First-principles data

Q: What does r²SCAN give for RhAsS (space group P2$_{1}$3, cubic)?
A: The rms displacement along one axis at 298 K (Rh) is 0.053 Å, the rms displacement along one axis at 298 K (As) is 0.057 Å and the rms displacement along one axis at 298 K (S) is 0.060 Å.

Q: What does r²SCAN give for ZnS (zinc sulfide) (space group P3m1, trigonal) (remark: signs depend on the cell's orientation)?
A: The electrons' part of the Pockels coefficient (r33) is -1.55 pm/V, the electrons' part of the Pockels coefficient (r13) is 0.74 pm/V, the electrons' part of the Pockels coefficient (r51) is 0.74 pm/V and the electrons' part of the Pockels coefficient (r22) is 0.67 pm/V.

Task: estimate the PBEsol + SOC result for LaTe$_{3}$ (lanthanum telluride) (space group Cmcm, orthorhombic).
Answer: root mean square Fermi speed 1.27 ×10⁶ m/s, coupling weighted logarithmic mean phonon energy 9.7 meV, coupling weighted root mean square phonon energy 11 meV, lambda times mean square phonon energy 55 meV², phonon energy below which half of lambda lies 9.9 meV and highest phonon energy 19 meV

Q: What does r2SCAN+rVV10 give for GaPSe$_{4}$ (space group I$\bar{4}$, tetragonal) (at 600 K)?
A: The cubic forces at classical thermal displacements percent of harmonic is 23, the four phonon percent of heat carrying phonons scattering is 18 and the tunnelling percent of conductivity is 5.

Q: What does r²SCAN give for YAgHfS4 (space group Imma)?
A: The rms displacement along one axis at 0 K (Ag) is 0.049 Å, the rms displacement along one axis at 0 K (Y) is 0.043 Å, the rms displacement along one axis at 0 K (Hf) is 0.035 Å and the rms displacement along one axis at 0 K (S) is 0.051 Å.

Q: What does r2SCAN + SOC give for electrons in CuZnGaSe3 (space group Cm) (remark: The undoped crystal's own electrons and holes change the coefficient by 10 μV/K or more up to 10¹⁸ per cm³ at 600 K and up to 10¹⁸ at 900 K, and the second set's often at heavier doping and lower temperature too. Those values hang on the gap, and on giving electrons and holes the same relaxation time. r2SCAN usually makes a gap too narrow. HSE06 gives these bands a gap of 1.17 eV)?
A: The Seebeck coefficient at 900 K (doping 1e+18 per cm³) is -183 μV/K, the Seebeck coefficient at 900 K (doping 1e+19 per cm³) is -176 μV/K and the Seebeck coefficient at 900 K (doping 1e+20 per cm³) is -105 μV/K.

In experiments on GaSe (phase not stated), the linear thermal expansion coefficient is 10.8 10⁻⁶/K (single crystal, 300 K).
Q: What does r2SCAN+rVV10 give for 3R-GaSe?
A: The mean linear thermal expansion (100 K) is 6.7 ppm/K, the mean linear thermal expansion (200 K) is 9.1 ppm/K, the mean linear thermal expansion (300 K) is 9.8 ppm/K, the mean linear thermal expansion (400 K) is 10.0 ppm/K, the mean linear thermal expansion (500 K) is 10.1 ppm/K and the mean linear thermal expansion (700 K) is 10.2 ppm/K.

Task: estimate the r²SCAN result for LiBr·H$_{2}$O (space group Cmcm, orthorhombic).
Answer: rms displacement at 298 K (H, a) 0.180 Å, rms displacement at 298 K (H, b) 0.220 Å, rms displacement at 298 K (H, c) 0.206 Å, rms displacement at 298 K (Br, a) 0.133 Å, rms displacement at 298 K (Br, b) 0.143 Å and rms displacement at 298 K (Br, c) 0.136 Å